Calculated properties

According to DFT (r2SCAN), the (11-20) facet of SnPb2S2Se in P3m1, #156 (film 4.3 angstroms in thickness) (remark: doubtful: it includes the strain energy of another functional's geometry) has a surface energy of 0.19 J m-2.

At the DFT (PBE) level, the (100) facet of ZrSiO4 in I-4m2, #119 (film 3.8 angstroms in thickness) shows a surface energy of 0.59 J m-2.

At the DFT (PBE) level, the (100) surface of LiCu2P2 in I4/mmm (7.8 Å film) shows a surface energy of 0.68 J m-2.

According to DFT (PBE), the (11-20) facet of CdSnTe2 in R-3m, #166 (film 6.5 angstroms in thickness) (remark: doubtful: it includes the strain energy of another functional's geometry) has a surface energy of 0.30 J m-2.